DFT results

an isolated pair of neutral Li and Al atoms, lowest electronic state found, spin-unrestricted
functional: scalar-relativistic r2SCAN
net number of unpaired spins (1.2 Å apart): 2
net number of unpaired spins (1.3 Å apart): 2
net number of unpaired spins (1.4 Å apart): 2
net number of unpaired spins (1.5 Å apart): 2
net number of unpaired spins (1.6 Å apart): 2
net number of unpaired spins (1.8 Å apart): 2

isolated Ba⁰–Hg⁰ atom pair, lowest electronic state found, unrestricted calculation
functional: scalar-relativistic r2SCAN
net number of unpaired spins (0.4 Å apart): 2
net number of unpaired spins (0.45 Å apart): 2
net number of unpaired spins (0.5 Å apart): 2
net number of unpaired spins (0.6 Å apart): 2
net number of unpaired spins (0.7 Å apart): 2
net number of unpaired spins (0.8 Å apart): 2